First-principles data

Q: What does r²SCAN give for interstitial Zn near the interface of amorphous HfO2 on amorphous InGaZn4O7 (5.9 Å into the amorphous HfO2 from interface 1, bonded to 5 O at charge +2) (remark: one site in one model; shallow levels aren't counted; includes a wider rearrangement of the stack)?
A: The most stable charge state over the full E$_F$ range of the a-InGaZn$_4$O$_7$ bandgap is 2 e.